{"formula": "reaction ScCp2Cl(g) + 19/4 [AlH(CH3)2]2(g) → Al3Sc(s) + 2 AlCp(g) + 7/2 Al(CH3)3(g) + AlCl(g) + 1/2 H2(g) + 17/2 CH4(g)", "xc": "ωB97M(2) with measured sublimation enthalpies and rev-vdW-DF2's formation energy of the solid", "remark": "the same calculation in ωB97M-V missed its lab check", "reaction enthalpy ΔH at T = 298 K [eV]": 2.28}
{"formula": "net deposition reaction MoBr₄ (g) + 12 SiHCl₃ (g) -> MoSi₂ (s) + 4 SiBrCl₃ (g) + 6 SiCl₄ (g) + 6 H₂ (g)", "xc": "ωB97M-V with measured sublimation enthalpies and rev-vdW-DF2's formation energy of the solid", "remark": "this method missed its lab check", "reaction enthalpy ΔH at T = 298 K [eV]": -4.53}
{"formula": "the reaction WCl6(g) + 3 HCHO(g) → W(s) + 3 CO(g) + 6 HCl(g)", "xc": "CCSD(T) with measured sublimation enthalpies", "reaction enthalpy ΔH at T = 298 K [eV]": -0.22}
{"formula": "Ti(N(CH₃)₂)4 + 2 SiH₄ → TiSi₂ + 4 HCN + 6 H₂ + 4 CH₄, with TiSi₂ as the solid and all other species gaseous", "xc": "ωB97M(2) with measured sublimation enthalpies and rev-vdW-DF2's formation energy of the solid", "remark": "the same calculation in ωB97M-V missed its lab check", "reaction enthalpy ΔH at T = 298 K [eV]": 2.73}